First-principles data

Q: What does PET-MAD-S 1.6 (machine-learned potential) give for ZnIn2 (I4/mcm, #140) (uniaxially strained by +0.8% along [001])?
A: The average volume per atom is 21.9 Å³/atom.